First-principles data

Ba2TiMnSb4 [I-4m2], (100) face, film thickness 11.1 Å | GGA-PBE (remark: doubtful) | density of states within about 0.2 eV of the Fermi level 0.650 states/eV per atom | spin polarisation near the Fermi level -40.67 % | largest spin moment on one atom 3.596 μB
Sb3GaSe4Te2 [Cm] | rev-vdW-DF2 | density of states within about 0.2 eV of the Fermi level 0.076 states/eV per atom